Calculated properties

3C-CSi, Mn_{Si}, 3C polytype, charge +1, spin 1, about Td symmetry, nucleus: Mn with 4 C at 1.92 Å, part of the defect and with the most spin | PBEsol on HSE06 geometries (remark: transition-metal guests' couplings missed their lab check; may be spin-contaminated; the orbital term is left out, and may be large) | ⁵⁵Mn isotropic hyperfine coupling constant -75.6 MHz | ⁵⁵Mn dipolar HFC constant (A∥ − A_iso)/2 0.00 MHz
SiH2Cl2* dissociation to SiH2Cl* and Cl* on the Co/Si-terminated CoSi(100) surface at a preadsorbed PF3 coverage of 4.3 nm⁻², 1.17 nm² cell | harmonic transition-state theory on RPBE//rev-vdW-DF2 (remark: the barrier may be too low, as DFT didn't follow the whole path; the reactant is unbound in this method, so this means little) | log10 k_fwd (s⁻¹) at 200 °C 1.9 | log10 k_fwd (s⁻¹) at 300 °C 3.8 | log10 k_fwd (s⁻¹) at 400 °C 5.1